Calculated properties

1. amorphous InGaZnO4 (cooled at 3 K/ps), Zn atom (bonded to 4 O; 3.59 Å from the defect) at interstitial H (charge +1; as a hydroxyl; nearest metals Zn at 2.4 Å, In at 2.7 Å, Zn at 2.9 Å, Ga at 3.0 Å and Zn at 3.0 Å): r²SCAN (remark: not checked against measurements; a learned potential made the glass; includes a lasting rearrangement of the glass; without the cell's charged background, about 0.2 eV higher per unit of positive charge; with the core hole its sign may differ) initial-state chemical shift of the Zn 1s binding energy from its mean in the defect-free film -0.10 eV, Zn 1s binding energy shift in the initial-state approximation, relative to the same atom without the defect -0.03 eV